Simulation summary

The (11-20) face of InBiO2 (R-3m, rhombohedral) (film 8.4 angstroms in thickness) was studied in DFT (r2SCAN), where its surface energy equals 0.94 J/m².
Within DFT (r2SCAN), the (001) face of ScNi4As2 (P4_2/mnm, tetragonal) (film 3.7 angstroms in thickness) is found to have a surface energy of 1.57 J/m².